DFT results

[r2SCAN meta-GGA] indium(II) selenide (InSe), 2D slab: ionization energy = 6.23 eV